Calculated properties

- the reaction CHCHCHCHC* → CCHCHCHC* + H* on Ru(10-15): rev-vdW-DF2 (remark: this method missed its lab check) activation barrier relative to the adsorbed reactant 0.06 eV
- the reaction MoOCl4* → MoOCl3* + Cl* on Mo(110) precovered with 7.1 CH3 per nm², 1.12 nm² cell: rev-vdW-DF2 (remark: this method missed its lab check on clean surfaces' barriers; the layer rearranges into a higher form than its reference, and a lower one may exist; the barrier may be too high, as the path starts above the reactants' lowest state) activation barrier relative to the adsorbed reactant 0.80 eV
- the reaction CH2NH2* → CHNH2* + H* on Rh(111): RPBE//rev-vdW-DF2 activation barrier relative to the adsorbed reactant 0.61 eV
- the reaction CH2NH2* → CH2NH* + H* on Ir(111): rev-vdW-DF2 (remark: this method missed its lab check) activation barrier relative to the adsorbed reactant 1.26 eV